Simulation summary

cubic barium fluoride (111)/orthorhombic barium metasilicate (001)
functional: r²SCAN+rVV10 with HSE06 band edges
valence offset (film less substrate): -1.96 eV
conduction offset (film less substrate): 0.414 eV

cubic cadmium selenide (110)/orthorhombic MgTe₂O₅(001)
functional: r²SCAN+rVV10 with HSE06 band edges
valence offset (film less substrate): -0.252 eV
conduction offset (film less substrate): -2.13 eV

C2/c BiVO4(010) on Ibam Ba2ZnSb2(010)
functional: r²SCAN+rVV10 with HSE06 band edges
valence offset (film less substrate): -2.80 eV
conduction offset (film less substrate): -0.279 eV

rhombohedral cadmium chloride (0001)/cubic gallium nitride (111)A
functional: r²SCAN+rVV10 with HSE06 band edges
valence offset (film less substrate): -1.94 eV
conduction offset (film less substrate): -0.0814 eV